| Compound | Space group | Theory | K_0 [GPa] |
|---|---|---|---|
| trigonal barium zincate | P3_121, no. 152 | DFT-r2SCAN | 93 |